DFT results

- the gas-phase reaction Mo(CO)5 + B(OH)(OSiH3)2 → MoH(OB(OSiH3)2)(CO)5, second reactant: a molecular model of boron's hydroxyl; surface modeled: silica: ωB97X-D3(BJ) (remark: the product's new H bridges the metal and a ligand's carbon) reaction entropy ΔSr (298 K, 1 bar) -175.1 J/(mol K), change in zero-point energy on reaction -6.0 kJ/mol
- gas-phase reaction Si(CH3)3(OCH3) + SiH(NH2)3 → SiH(CH3)3 + Si(NH2)3(OCH3), second reactant: a molecular model of a hydride on nitride; surface modeled: silicon nitride: ωB97X-D3(BJ) reaction entropy ΔSr (298 K, 1 bar) -4.7 J/(mol K), change in zero-point energy on reaction 0.4 kJ/mol
- metathesis reaction B(CH3)3 + BH3 → BH(CH3)2 + BH2CH3 in the gas phase: ωB97X-D3(BJ) reaction entropy ΔSr (298 K, 1 bar) 29.5 J/(mol K), change in zero-point energy on reaction 3.3 kJ/mol
- gas-phase ligand exchange Ru(C2H5)Cp(CO)2 + AlH(CH3)2 → RuHCp(CO)2 + Al(C2H5)(CH3)2: ωB97X-D3(BJ) reaction entropy ΔSr (298 K, 1 bar) 14.2 J/(mol K), change in zero-point energy on reaction 0.5 kJ/mol